Calculated properties

With r²SCAN+rVV10 with HSE06 band edges, we obtain for Cd-site Li (Li_Cd) in chalcopyrite cadmium germanium arsenide (under the most favorable growth conditions for the defect) a defect formation energy at mid-gap of 0.51 eV.

Calculations on Na on the Pr site (Na_Pr) in NaPr(SeO4)2 [P-1, no. 2] (host decomposition products as atomic reservoirs) with r²SCAN with HSE06 band edges (remark: further charges may be stable) yield a defect formation energy at mid-gap of 0.81 eV.

Calculations on S on P's site in Ba3Si4P6 [P21/m] (site 4f at 0.29 0.0 0.18, in the growth that favours it most) with r²SCAN with HSE06 band edges yield a defect formation energy at mid-gap of 0.69 eV.

Calculations on Li-site B (B_Li) in trigonal lithium niobate (under the most favorable growth conditions for the defect) with r²SCAN with HSE06 band edges (remark: further charges may be stable) yield a defect formation energy at mid-gap of -1.37 eV.

With r²SCAN with HSE06 band edges, we obtain for Mg on Al's site in Ca3Al2N4 [C2/c] (in the growth that favours it most) (remark: further charges may be stable) a defect formation energy at mid-gap of 0.36 eV.

With r²SCAN+rVV10 with HSE06 band edges, we obtain for Cd on the Mg site (Cd_Mg) in Mg2Cd3TeS4 [I-4m2, no. 119] (under the most favorable growth conditions for the defect) a defect formation energy at mid-gap of -0.09 eV.

With r²SCAN with HSE06 band edges, we obtain for O-site F (F_O) in Sr9Cu2Zn4O14 [C2/m, no. 12] (4i site at (0.08, 0, 0.59), under the growth conditions most favorable for the defect) a defect formation energy at mid-gap of 0.99 eV.

Calculations on a S-site vacancy (V_S) in W2SeS3 [P-6m2, no. 187] (Wyckoff position 2g (0, 0, 0.31), chemical potential limit giving the lowest defect formation energy) with r²SCAN+rVV10 with HSE06 band edges yield a defect formation energy at mid-gap of 2.12 eV.

Calculations on Sr-site Dy (Dy_Sr) in SrCuSbOSe2 [P21/m, no. 11] (under the most favorable growth conditions for the defect) with r²SCAN with HSE06 band edges yield a defect formation energy at mid-gap of 1.31 eV.

With r²SCAN with HSE06 band edges, we obtain for Er on Ca's site in antiperovskite Ca3SnO [Pm-3m] (in the growth that favours it most) a defect formation energy at mid-gap of 0.10 eV.

Calculations on La vacancy in LaTa3O9 [P21/m] (in the growth that favours it most) with r²SCAN with HSE06 band edges (remark: By its imaginary polar vibration the perfect crystal would distort at 0 K, and these numbers are for the undistorted form) yield a defect formation energy at mid-gap of 1.74 eV.

With r²SCAN with HSE06 band edges, we obtain for a Na-site vacancy (V_Na) in KNa2O(OH) [I4mm, no. 107] (under the most favorable growth conditions for the defect) (remark: further charges may be stable) a defect formation energy at mid-gap of -0.06 eV.

Calculations on Tm on Ba's site in Ba4Nb2O9 [P63/m] (site 4f at 1/3 2/3 0.14, in the growth that favours it most) with r²SCAN with HSE06 band edges yield a defect formation energy at mid-gap of 0.35 eV.

With r²SCAN+rVV10 with HSE06 band edges, we obtain for the H interstitial (H_i) in stibioclaudetite (SbAsO3) [P21/c, no. 14] (under the most favorable growth conditions for the defect) a defect formation energy at mid-gap of 1.09 eV.

Calculations on S-site N (N_S) in Ga2SiS [I-42d, no. 122] (under the most favorable growth conditions for the defect) with r²SCAN with HSE06 band edges yield a defect formation energy at mid-gap of 2.10 eV.

Calculations on Sn vacancy in Ag2SnSe3 [Imm2] (in the growth that favours it most) with r²SCAN+rVV10 with HSE06 band edges yield a defect formation energy at mid-gap of 1.47 eV.

With r²SCAN with HSE06 band edges, we obtain for Zn-site Al (Al_Zn) in chalcopyrite zinc silicon phosphide [I-42d, no. 122] (under the most favorable growth conditions for the defect) a defect formation energy at mid-gap of 0.02 eV.

With r²SCAN with HSE06 band edges, we obtain for Si on As's site in Cu3AsS4 [Pmn21] (in the growth that favours it most) (remark: further charges may be stable) a defect formation energy at mid-gap of -0.18 eV.

Calculations on Mo-site Rh (Rh_Mo) in molybdenite (molybdenum disulfide) [P63/mmc, no. 194] (under the most favorable growth conditions for the defect) with r²SCAN+rVV10 with HSE06 band edges yield a defect formation energy at mid-gap of 2.86 eV.

With r²SCAN with HSE06 band edges, we obtain for Si on the Ga site (Si_Ga) in BaGa2Si2O8 [C2/c, no. 15] (Wyckoff position 8f (0.08, 0.12, 0.53), at the chemical potential limit most favorable to the defect) (remark: further charges may be stable) a defect formation energy at mid-gap of -1.21 eV.

With r²SCAN with HSE06 band edges, we obtain for As on the S site (As_S) in CdGaAsS [R3m, no. 160] (under the most favorable growth conditions for the defect) (remark: further charges may be stable) a defect formation energy at mid-gap of 0.64 eV.

With r²SCAN+rVV10 with HSE06 band edges, we obtain for a Se-site vacancy (V_Se) in MgCdSe2 [P3m1, no. 156] (Wyckoff 1a (0, 0, 0.63), at the chemical potential limit that most favors the defect) a defect formation energy at mid-gap of 1.31 eV.

Calculations on interstitial O in ceria (CeO2) [Fm-3m] (in the growth that favours it most) with r²SCAN with HSE06 band edges (remark: further charges may be stable) yield a defect formation energy at mid-gap of 2.87 eV.

With r²SCAN with HSE06 band edges, we obtain for a Ho-site vacancy (V_Ho) in M-type holmium tantalate (under the most favorable growth conditions for the defect) a defect formation energy at mid-gap of 1.82 eV.

Calculations on O-site Cl (Cl_O) in Sr2Al6O11 [Pnnm, no. 58] (Wyckoff position 4g (0.06, 0.3, 0), chemical potential limit giving the lowest defect formation energy) with r²SCAN with HSE06 band edges (remark: further charges may be stable) yield a defect formation energy at mid-gap of 1.60 eV.

With r²SCAN with HSE06 band edges, we obtain for the Li interstitial (Li_i) in BeCN2 [I-4m2, no. 119] (host decomposition products as atomic reservoirs) (remark: further charges may be stable) a defect formation energy at mid-gap of 2.20 eV.

With r²SCAN with HSE06 band edges, we obtain for O-site F (F_O) in Ba2Hf3O8 [C2/m, no. 12] (lattice site 8j, frac. coords. 0.09 0.22 0.89, grown under conditions where the defect forms most readily) (remark: further charges may be stable) a defect formation energy at mid-gap of -1.28 eV.

With r²SCAN with HSE06 band edges, we obtain for O-site F (F_O) in RbYO2 [R-3m, no. 166] (under the most favorable growth conditions for the defect) a defect formation energy at mid-gap of -0.03 eV.

Calculations on S-site N (N_S) in ScPSe3S [P-1, no. 2] (under the most favorable growth conditions for the defect) with r²SCAN+rVV10 with HSE06 band edges (remark: further charges may be stable) yield a defect formation energy at mid-gap of 1.67 eV.

With r²SCAN+rVV10 with HSE06 band edges, we obtain for Ga on the Al site (Ga_Al) in GaAl4Sb5 [Imm2, no. 44] (4d position, fractional coordinates 0, 0.4, 0.0, optimal growth conditions for forming this defect) a defect formation energy at mid-gap of 0.00 eV.

Calculations on interstitial H in ZnInGaO4 [Cmcm] (in the growth that favours it most) with r²SCAN with HSE06 band edges yield a defect formation energy at mid-gap of -0.73 eV.

Calculations on Nb on the Cu site (Nb_Cu) in Cu3NbSe2S2 [Cmm2, no. 35] (Wyckoff 2a (0, 0, 0), at the chemical potential limit that most favors the defect) with r²SCAN with HSE06 band edges yield a defect formation energy at mid-gap of 3.26 eV.